DFT results

crystal; system; method; remark; E_B vs. free OH radical, positive if bound, constant charge 0 [eV]; energy released on binding a free OH radical, E_F at the VBM of Si [eV]; binding energy relative to an isolated OH radical (positive if bound), E_F at the middle of the Si gap [eV]; binding energy relative to an isolated OH radical (positive if bound), E_F at the Si conduction-band minimum [eV]
Si dangling bond (backed by two O and one Si) with added OH near the interface of SiO2 on Si(111); in the amorphous SiO2, 1.4 Å away from interface 1; DFT-HSE06; "one site in one model; the site was built around H, so may be tight; a lower structure may be missing; not checked against measurements"; 5.68; 5.04; 5.60; 5.68